Computed values

Q: What does r²SCAN give for the (210) face of cubic Ru₂ScY [Fm3̄m]?
A: The surface energy is 1.85 J/m².

Q: What does r²SCAN give for the (0001) face of trigonal Be₈Cu₃Si [P3m1]?
A: The surface energy is 1.23 J/m².

Measurements on SiO2 (amorphous) find a mean surface energy of 0.26 J/m² (296 K, total surface energy (enthalpy), heat of solution).
Q: What does r²SCAN give for the (130) face of coesite (silica)?
A: The surface energy is 2.09 J/m².

Q: What does r2SCAN+rVV10 give for the (415̄0) face of hexagonal As₃Hf₃K₂P₄Pd₉ [P6̄] (remark: perhaps lowered by a distortion)?
A: The surface energy is 1.18 J/m².

Task: estimate the r²SCAN result for the (100) surface of Pb8Ti15MoO40 [Pm].
Answer: surface energy 0.53 J/m²

Q: What does r²SCAN give for the (111) face of monoclinic AcAlCoLaO₆ [P2₁/m] (spin polarization neglected)?
A: The surface energy is 1.81 J/m².

Q: What does r²SCAN give for the (10-10) surface of ZrNbNi6 [P-6m2] (no spin)?
A: The surface energy is 2.29 J/m².

Q: What does r²SCAN give for the (0001) face of hexagonal GaIn₂N₃ [P6₁] (remark: may be polar)?
A: The surface energy is 2.11 J/m².

Task: estimate the r2SCAN+rVV10 result for the (010) face of orthorhombic silver indium sulfide.
Answer: surface energy 0.54 J/m²

Task: estimate the r2SCAN+rVV10 result for the (320) face of orthorhombic ordered MgTe₀.₅S₀.₅ [Pna2₁].
Answer: surface energy 0.55 J/m²

Q: What does r2SCAN+rVV10 give for the (110) face of tetragonal Na₄Se₄Sn [P4̄2₁c]?
A: The surface energy is 0.33 J/m².

Task: estimate the r²SCAN result for the (512̄) face of monoclinic Al₃W [C2/m].
Answer: surface energy 1.85 J/m²

Q: What does r²SCAN give for the (105) face of tetragonal Ac₄O₁₂Ti₃ [I4/mmm] (remark: may be polar)?
A: The surface energy is 1.27 J/m².

Task: estimate the r²SCAN result for the (100) surface of MgNb2Ir2Zn3 [I-42d].
Answer: surface energy 1.95 J/m²

Task: estimate the r²SCAN result for the (101̄0) face of hexagonal Pd₂Sn₃ [P6₃/mmc].
Answer: surface energy 0.78 J/m²

Q: What does r²SCAN give for the (114) surface of Ti2TcFe [P4/mmm]?
A: The surface energy is 2.68 J/m².

Task: estimate the GGA-PBEsol result for the (116) surface of SmFe2Si2 [I4/mmm] (no spin).
Answer: surface energy 2.09 J/m²

Q: What does r²SCAN give for the (100) surface of Cu24Al7Pb [Fm-3m]?
A: The surface energy is 1.56 J/m².

Task: estimate the r²SCAN result for the (110) face of tetragonal CaNTl [P4/nmm].
Answer: surface energy 0.38 J/m²

Q: What does r²SCAN give for the (021) surface of KBa3SiS3 [Pban]?
A: The surface energy is 0.38 J/m².

Q: What does r²SCAN give for the (511) face of Aurivillius-phase calcium bismuth tantalate [Cmc2₁]?
A: The surface energy is 1.08 J/m².

Q: What does r²SCAN give for the (110) surface of Ag16PdTa15O47F [P1] (remark: may be polar)?
A: The surface energy is 1.10 J/m².

Task: estimate the r²SCAN result for the (101) face of tetragonal Ba₂F₅LaS [P4/nmm].
Answer: surface energy 0.48 J/m²

Q: What does r²SCAN give for the (101) face of tetragonal GeRu₄SnTi₂ [I4₁/amd]?
A: The surface energy is 2.51 J/m².

Q: What does r²SCAN give for the (221) face of cubic LiPd₂Sn [Fm3̄m]?
A: The surface energy is 1.02 J/m².

Task: estimate the r²SCAN result for the (202̄1) face of hexagonal Ag₃₅Se [P6̄m2].
Answer: surface energy 0.91 J/m²

Task: estimate the r²SCAN result for the (111) surface of ScZrFe4 [F-43m].
Answer: surface energy 2.26 J/m²

Task: estimate the r2SCAN+rVV10 result for the (111) face of monoclinic PtTe₄ [C2/m].
Answer: surface energy 0.35 J/m²

Q: What does r²SCAN give for the (001) surface of SnTe3 [P21]?
A: The surface energy is 0.10 J/m².

Q: What does r²SCAN give for the (202̄1) face of hexagonal C₂TiW [P6₃/mmc]?
A: The surface energy is 2.97 J/m².

Q: What does r²SCAN give for the (201) face of orthorhombic GeNiSe [Pca2₁] (spin polarization neglected)?
A: The surface energy is 0.89 J/m².

Q: What does r2SCAN+rVV10 give for the (0001) surface of CsSbO3 [R-3]?
A: The surface energy is 0.14 J/m².